Task: estimate the DFT-PBEsol result for VWCN [No. 166].
Answer: bulk modulus 315 GPa

Q: What does DFT (LDA) give for AgCuHgSnTe4 [No. 82]?
A: The bulk modulus is 52 GPa.

Q: What does PET-OMat-S+D3(BJ) (machine-learned potential) give for Be2CdHgS4 [No. 82]?
A: The bulk modulus is 76 GPa.

Q: What does DFT-PBEsol give for zirconium [No. 225]?
A: The bulk modulus is 97 GPa.
When Zr (P63/mmc) is measured, the bulk modulus is 89.2 GPa.

Q: What does DFT-PBEsol give for Cd3Be2S4Se [No. 160]?
A: The bulk modulus is 65 GPa.

Task: estimate the PET-MAD-S 1.6 (machine-learned potential) result for CdHgZnTe3 [No. 156].
Answer: bulk modulus 41 GPa

Q: What does MACE-MPA-0 (machine-learned potential) give for SrAg2Au [No. 160]?
A: The bulk modulus is 39 GPa.

Q: What does PET-OMAD-S (machine-learned potential) give for silver lanthanum double tungstate [No. 82]?
A: The bulk modulus is 81 GPa.

Task: estimate the MACE-MPA-0 (machine-learned potential) result for BaMgLa2O5 [No. 71].
Answer: bulk modulus 111 GPa

Q: What does DFT-PBEsol give for Ir2AuZn4 [No. 65]?
A: The bulk modulus is 171 GPa.

Task: estimate the DFT (r2SCAN) result for cooperite (platinous sulfide).
Answer: bulk modulus 145 GPa

Task: estimate the DFT-PBEsol result for CuPt2NiAl4 [No. 65].
Answer: bulk modulus 171 GPa